Computed values

formula  system  functional  remark  result
α-cristobalite SiO2(101) with 4.9 single silanols per nm²  band of the Si-O stretch of OH bonded to Hf and Si (one mode per cell) at the reacting site before the step O-HfBr3* + H2S → O-HfBr2(SH)* + HBr (earlier: HfBr4 binds at O-H and loses Br as HBr), 1.6 nm² cell  HSE06-D3(BJ)  not checked against measurements; less sure, as it couples to atoms that were held  infrared intensity (per cell, field normal to the surface) 55 km/mol
bare buckled-dimer Si(100)-p(2×2) surface  band of the rock of CH3 bonded to C (mixed with the C-C stretch of CH3 bonded to C; rock of CH3 bonded to N; the lower in wavenumber of 2 such; 3 modes per cell) at the reacting site after the step Hf(NEtMe)4 → Hf(NEtMe)3* + NEtMe*, 1.2 nm² cell  r²SCAN+rVV10  not checked against measurements; the product may have lower forms  infrared intensity (per cell, field normal to the surface) 0.7 km/mol
(0001)-oriented β-Si3N4 with 6.0 NH2 and 6.0 NH surface species per nm²  band of the antisymmetric N-C stretch of CH3 bonded to N (one mode per cell) at the reacting site after the step N-H* + SiMe3(NMe2) → N-SiMe2(NMe2)* + CH4, 1.5 nm² cell  PBEsol  not checked against measurements; the product may have lower forms; rough, from few k-points  infrared intensity (per cell, summed over both in-plane directions) 43 km/mol